DFT results

Formula  Symmetry  Method  Mixing enthalpy with respect to Amm2 Y₂OsNiGe₄ and Amm2 Y₂OsNiSi₄ [meV atom⁻¹]
GeNiOsSi₃Y₂  Pm, no. 6  PET-OMat-S (machine-learned potential)  -27.96